DFT results

formula, symmetry, functional, result
chalcopyrite CdSiAs2, I-42d, G0W0 from r²SCAN (with r²SCAN's spin-orbit coupling added), "calculated direct bandgap Eg,dir (G0W0 with SOC) 1.53 eV; calculated difference between the direct and fundamental band gaps (G0W0+SOC) 0.00 eV"
Mg3 N2, Ia-3, G0W0 from r²SCAN, "calculated direct bandgap Eg,dir (G0W0 with SOC) 3.29 eV; calculated difference between the direct and fundamental band gaps (G0W0+SOC) 0.00 eV"
F4 Li2 Zn1, Fd-3m, G0W0 from r²SCAN (with r²SCAN's spin-orbit coupling added), "calculated direct bandgap Eg,dir (G0W0 with SOC) 10.05 eV; calculated difference between the direct and fundamental band gaps (G0W0+SOC) 0.00 eV"
B4As3S4, P-3, G0W0 from r²SCAN (with r²SCAN's spin-orbit coupling added), "calculated direct bandgap Eg,dir (G0W0 with SOC) 2.55 eV; calculated difference between the direct and fundamental band gaps (G0W0+SOC) 0.20 eV"
ScRhO3, Ibca, G0W0 from r²SCAN (with r²SCAN's spin-orbit coupling added), "calculated direct bandgap Eg,dir (G0W0 with SOC) 1.94 eV; calculated difference between the direct and fundamental band gaps (G0W0+SOC) 0.08 eV"
Al2 S1 Se1, R3m, G0W0 from r²SCAN (with r²SCAN's spin-orbit coupling added), "calculated direct bandgap Eg,dir (G0W0 with SOC) 3.87 eV; calculated difference between the direct and fundamental band gaps (G0W0+SOC) 1.01 eV"
Cs1 F6 Ta1, R-3, G0W0 from r²SCAN (with r²SCAN's spin-orbit coupling added), "calculated direct bandgap Eg,dir (G0W0 with SOC) 11.12 eV; calculated difference between the direct and fundamental band gaps (G0W0+SOC) 0.02 eV"
Ac3SbTe3, P213, G0W0 from r²SCAN (with r²SCAN's spin-orbit coupling added), "calculated direct bandgap Eg,dir (G0W0 with SOC) 1.46 eV; calculated difference between the direct and fundamental band gaps (G0W0+SOC) 0.00 eV"
Cs2Se2, Pbam, G0W0 from r²SCAN (with r²SCAN's spin-orbit coupling added), "calculated direct bandgap Eg,dir (G0W0 with SOC) 3.24 eV; calculated difference between the direct and fundamental band gaps (G0W0+SOC) 0.07 eV"
orthorhombic CaZrO3, -, G0W0 from r²SCAN (with r²SCAN's spin-orbit coupling added), "calculated direct bandgap Eg,dir (G0W0 with SOC) 6.28 eV; calculated difference between the direct and fundamental band gaps (G0W0+SOC) 0.00 eV"
Ge1 O3 Zn1, P3112, G0W0 from r²SCAN (with r²SCAN's spin-orbit coupling added), "calculated direct bandgap Eg,dir (G0W0 with SOC) 4.77 eV; calculated difference between the direct and fundamental band gaps (G0W0+SOC) 0.08 eV"
CsWS3, Immm, G0W0 from r²SCAN (with r²SCAN's spin-orbit coupling added), "calculated direct bandgap Eg,dir (G0W0 with SOC) 3.11 eV; calculated difference between the direct and fundamental band gaps (G0W0+SOC) 0.05 eV"
Cd2 F4 Pb3 S3, C2, G0W0 from r²SCAN (with r²SCAN's spin-orbit coupling added), "calculated direct bandgap Eg,dir (G0W0 with SOC) 3.45 eV; calculated difference between the direct and fundamental band gaps (G0W0+SOC) 0.10 eV"
Bi2 Ge3 O9, P63/m, G0W0 from r²SCAN (with r²SCAN's spin-orbit coupling added), "calculated direct bandgap Eg,dir (G0W0 with SOC) 5.32 eV; calculated difference between the direct and fundamental band gaps (G0W0+SOC) 0.00 eV"
O8 W2 Zr1, P-1, G0W0 from r²SCAN (with r²SCAN's spin-orbit coupling added), "calculated direct bandgap Eg,dir (G0W0 with SOC) 3.69 eV; calculated difference between the direct and fundamental band gaps (G0W0+SOC) 1.01 eV"
Ca1 Ga2 O4, Pna21, G0W0 from r²SCAN (with r²SCAN's spin-orbit coupling added), "calculated direct bandgap Eg,dir (G0W0 with SOC) 5.71 eV; calculated difference between the direct and fundamental band gaps (G0W0+SOC) 0.00 eV"
Al1 As3 In2, Pmn21, G0W0 from r²SCAN (with r²SCAN's spin-orbit coupling added), "calculated direct bandgap Eg,dir (G0W0 with SOC) 1.05 eV; calculated difference between the direct and fundamental band gaps (G0W0+SOC) 0.00 eV"
LiZnBeAlS4, Pc, G0W0 from r²SCAN (with r²SCAN's spin-orbit coupling added), "calculated direct bandgap Eg,dir (G0W0 with SOC) 5.39 eV"
ZnGa2Se2S2, P-42m, G0W0 from r²SCAN (with r²SCAN's spin-orbit coupling added), "calculated direct bandgap Eg,dir (G0W0 with SOC) 2.84 eV; calculated difference between the direct and fundamental band gaps (G0W0+SOC) 0.00 eV"
Ga1 In3 N4, I-42m, G0W0 from r²SCAN (with r²SCAN's spin-orbit coupling added), "calculated direct bandgap Eg,dir (G0W0 with SOC) 0.70 eV; calculated difference between the direct and fundamental band gaps (G0W0+SOC) 0.00 eV"
Ag1 In3 Se3 Te2, P1, G0W0 from r²SCAN (with r²SCAN's spin-orbit coupling added), "calculated direct bandgap Eg,dir (G0W0 with SOC) 1.51 eV; calculated difference between the direct and fundamental band gaps (G0W0+SOC) 0.00 eV"
Ca2Bi2O7, Pnma, G0W0 from r²SCAN (with r²SCAN's spin-orbit coupling added), "calculated direct bandgap Eg,dir (G0W0 with SOC) 2.26 eV; calculated difference between the direct and fundamental band gaps (G0W0+SOC) 0.03 eV"
Ag2 Cd1 S2 Se2 Si1, C2, G0W0 from r²SCAN (with r²SCAN's spin-orbit coupling added), "calculated direct bandgap Eg,dir (G0W0 with SOC) 1.93 eV; calculated difference between the direct and fundamental band gaps (G0W0+SOC) 0.11 eV"
Ca2 Ge1 I2 Sr1, C2, G0W0 from r²SCAN (with r²SCAN's spin-orbit coupling added), "calculated direct bandgap Eg,dir (G0W0 with SOC) 1.57 eV; calculated difference between the direct and fundamental band gaps (G0W0+SOC) 0.15 eV"